Calculated properties

- Ru(Me-amd)2(CO)2 adsorbed on Ru(0001) precovered with 15.7 Zn per nm², 1.59 nm² cell, Me-amd: N,N'-dimethylacetamidinate: rev-vdW-DF2 longest Ru-N bond length within the adsorbate 2.14 Å, longest C-N bond length within the adsorbate 1.44 Å, C-C bond length within the adsorbate 1.50 Å, longest Ru-C bond length within the adsorbate 1.87 Å, longest C-O bond length within the adsorbate 1.17 Å